Task: estimate the r2SCAN result for B at the Σ9 (221)[1-10] symmetric tilt grain boundary in bcc W (most stable interstitial site, one solute atom per 0.90 nm²) (remark: this method missed its lab check).
Answer: segregation energy from an interstitial site in bulk W (negative if bound) -3.42 eV